{"formula": "Tl(0001) bonded to Mo₂N(001)", "xc": "r²SCAN+rVV10", "ideal work of separation [J m-2]": 1.68, "Wad (capped at 2γ_metal) [J m-2]": 0.938, "wetting angle [deg]": 0, "vertical distance across the interface [angstrom]": 2.44}
{"formula": "Fd3̄m Si(100) deposited on Fd3̄m MgIn₂S₄(100)", "xc": "r²SCAN+rVV10", "ideal work of separation [J m-2]": 1.59, "shortest interatomic distance across the interface [angstrom]": 2.16, "dipole potential step across the interface [eV]": -0.318}
{"formula": "Pn3̄m Cu₂O(110) deposited on Pnma Sr₃SiO(001), coincidence cell 2", "xc": "r²SCAN+rVV10", "ideal work of separation [J m-2]": 2.48, "shortest interatomic distance across the interface [angstrom]": 2.00, "dipole potential step across the interface [eV]": 1.36}
{"formula": "chalcopyrite CdSnP2", "sg": "I-42d", "xc": "r2SCAN meta-GGA", "E_form [eV per atom]": -0.18, "experimental value": "formation enthalpy -89.8 kJ/mol"}
{"formula": "P4/nmm TmOI(001)/R3̄m Sr₃V₂O₈(011̄2) heterostructure", "xc": "r²SCAN+rVV10 with HSE06 band edges", "remark": "4f levels left out", "Ev(film) - Ev(substrate) [eV]": 0.885, "Ec(film) - Ec(substrate) [eV]": -0.335}
{"formula": "single-layer GaTe contacted by graphite", "xc": "r²SCAN+rVV10", "unrelaxed work of separation W_sep [J m-2]": 0.267, "out-of-plane spacing between the 2D layer and the electrode [angstrom]": 3.65, "contact work function [eV]": 4.31, "vacuum level shift on adding the 2D layer [eV]": 0.254}
{"formula": "single-layer WSi₂N₄ contacted by Nb(100)", "xc": "r²SCAN+rVV10", "remark": "the sheet didn't stay whole", "unrelaxed work of separation W_sep [J m-2]": 1.46, "out-of-plane spacing between the 2D layer and the electrode [angstrom]": 2.63, "contact work function [eV]": 3.65, "vacuum level shift on adding the 2D layer [eV]": 0.0278}
{"formula": "P6₃/mmc Ru(101̄0) deposited on F4̄3m AlSb(110)", "xc": "r²SCAN+rVV10", "remark": "this method failed a lab check: work of separation", "ideal work of separation [J m-2]": 2.83}
{"formula": "Bi in Al at 550 K", "xc": "r2SCAN meta-GGA", "GB segregation free energy [eV]": -1.08, "most negative segregation energy [eV]": -1.46, "volume misfit of the solute atom [Å^3]": 19.3}
{"formula": "Fm3̄m La(110) contact on Pm3̄m LaAlO₃(110)", "xc": "r²SCAN+rVV10 with HSE06 band edges", "remark": "this method failed a lab check: a barrier's change between two metals on one substrate", "n-type Schottky barrier height [eV]": 0.496, "p-type Schottky barrier height [eV]": 4.37}
{"formula": "(103) SrAu₂Al₂ surface", "sg": "I4/mmm, No. 139", "xc": "r2SCAN meta-GGA", "work function φ [eV]": 3.63}
{"formula": "NbGe₂/GaAs(001)", "xc": "r²SCAN with HSE06 band edges", "remark": "this method failed a lab check: a barrier's change between two contacts on one III–V crystal; this method failed a lab check: a barrier's change between two nitrides or other such compounds on Si or Ge", "n-type Schottky barrier height [eV]": 0.709, "p-type Schottky barrier height [eV]": 0.517}
{"formula": "Fm3̄m MgO(100) deposited on F4̄3m TbNiSb(100)", "xc": "r²SCAN+rVV10", "ideal work of separation [J m-2]": 0.817, "shortest interatomic distance across the interface [angstrom]": 1.99, "dipole potential step across the interface [eV]": -1.41}
{"formula": "Fm-3m Pd(110) on Pnnm Bi2O2S(021)", "xc": "r²SCAN+rVV10 with HSE06 band edges", "remark": "this method failed a lab check: a barrier's change between two metals on one substrate", "n-type Schottky barrier height [eV]": -0.0301, "p-type Schottky barrier height [eV]": 1.37}
{"formula": "P6₃/mmc BN(0001)/F4̄3m CuI(110) heterostructure", "xc": "r²SCAN+rVV10 with HSE06 band edges", "Ev(film) - Ev(substrate) [eV]": -0.762, "Ec(film) - Ec(substrate) [eV]": 2.20}
{"formula": "LaSi₂/InAlP₂(110)", "xc": "r2SCAN meta-GGA", "interfacial energy σ [J m-2]": 0.0597}
{"formula": "Er₃Si₅/InGaAs₂(110)", "xc": "r²SCAN with HSE06 band edges", "remark": "this method failed a lab check: a barrier's change between two contacts on one III–V crystal; this method failed a lab check: a barrier's change between two nitrides or other such compounds on Si or Ge; 4f levels left out", "n-type Schottky barrier height [eV]": -0.273, "p-type Schottky barrier height [eV]": 0.792}
{"formula": "C2/c Ba2ZnO3(001) on Pm-3m SrTiO3(100)", "xc": "r²SCAN+rVV10 with HSE06 band edges", "Ev(film) - Ev(substrate) [eV]": -0.436, "Ec(film) - Ec(substrate) [eV]": 0.697}
{"formula": "Imma SiB₃(110) deposited on F4̄3m GaAs(110)", "xc": "r²SCAN+rVV10", "ideal work of separation [J m-2]": 1.81, "shortest interatomic distance across the interface [angstrom]": 2.03, "dipole potential step across the interface [eV]": -0.519}
{"formula": "CaIn₂P₂", "sg": "P6₃/mmc, No. 194", "xc": "r²SCAN+rVV10", "E_form [eV per atom]": -0.77}
{"formula": "I4₁/amd Zr₉S₂(101) deposited on Fm3̄m Au(110)", "xc": "r²SCAN+rVV10", "ideal work of separation [J m-2]": 4.03, "shortest interatomic distance across the interface [angstrom]": 2.72, "contact potential difference [eV]": -1.67}
{"formula": "Cmcm ZrSi₂(010) deposited on P6₃mc BeO(101̄0)", "xc": "r²SCAN+rVV10", "remark": "this method failed a lab check: work of separation", "ideal work of separation [J m-2]": 1.08}
{"formula": "Fm3̄m CaF₂(111)/R3̄m GeSb₂Te₄(0001) heterostructure", "xc": "r²SCAN+rVV10 with HSE06 band edges", "Ev(film) - Ev(substrate) [eV]": -5.53, "Ec(film) - Ec(substrate) [eV]": 3.73}
{"formula": "F-43m ZnSe(110) on P-3m1 Rb2PtC2(10-10)", "xc": "r²SCAN+rVV10", "ideal work of separation [J m-2]": 0.195, "shortest interatomic distance across the interface [angstrom]": 3.33, "dipole potential step across the interface [eV]": 1.61}